Crystal  Case  Theory  r(N-Ga) [Å]  Distance from N to the bonded N atom of the adsorbate [Å]
clean GaN(10-10)  surface N atom (bonded to 3 Ga, and to N of the adsorbate; 0.1 Å below the adsorbate-free surface's top heavy atom) beside intact adsorbed N2O, θ = 1.01 nm⁻²  r2SCAN+rVV10  1.94  1.45